Calculated properties

With DFT-PBE, we obtain for tetragonal ZnNaMn6N2 (P4/mmm) an average DOS within approximately ±0.2 eV of the Fermi level of 0.750 states/eV per atom, a DOS spin polarization near E_F of -28.51 % and a largest on-site spin moment of 3.039 μ_B.

Calculations on Ta2O5 (Pmm2) (-0.5% uniaxial strain along [100]) with DFT-PBE yield a harmonic mean of the directional hole effective masses of 1.901 m_0, a strain energy E_s of 0.612 meV atom⁻¹ and a uniaxial stress (tension positive) of -2.658 GPa.

With PBE+D3(BJ), we obtain for high quartz (SiO2) (at p = 2.5 GPa) an electron band mass of 0.53 m_0. In experiments on SiO2 (amorphous), the electron mass is 0.5 m_e (film, tunnelling effective mass, thermally grown thin oxide, Fowler-Nordheim tunnelling).

Calculations on monoclinic RuAl2BaO6 (P2_1/m) with DFT-PBE yield an average DOS within approximately ±0.4 eV of the Fermi level of 0.362 states/eV per atom, a DOS spin polarization near E_F of 34.96 % and a largest on-site spin moment of 1.518 μ_B.